DFT results

When the point defect Li_{Be} in tetragonal Sr3BeN2O [P4/mmm, tetragonal] (site fraction 1/4) is calculated with WC (remark: doubtful: it includes the strain energy of another functional's geometry), the substitution energy is 2.58 eV.
We ran MS-PBEl on the point defect Sb_{Si} (site 4 of 5) in trigonal MoSi5C6 [P3m1, trigonal] (site fraction 1/20) (remark: doubtful: it includes the strain energy of another functional's geometry) and found that its substitution energy is 3.84 eV.
When the point defect In_{Ti} in corundum-type Ti2O3 (site fraction 1/16) is calculated with r²SCAN, the substitution energy is 4.44 eV.
When the point defect Sn_{Ga} (site 2 of 4) in monoclinic Sr3Ga8 [C2/m, monoclinic] (site fraction 1/24) is calculated with GGA-PBEsol, the substitution energy is -0.13 eV.